First-principles data

- Ti3TaN2 in Cmcm, orthorhombic, (100) surface plane: r2SCAN meta-GGA meta-GGA (r2SCAN) adsorption energy for *H -1.33 eV
- Hf3TaFe8 in P3m1, trigonal, (10-10) surface plane: r2SCAN meta-GGA meta-GGA (r2SCAN) adsorption energy for *H -1.06 eV, meta-GGA (r2SCAN) adsorption energy for *S -3.61 eV, E_ads(H) − E_ads(S) (r2SCAN) 2.55 eV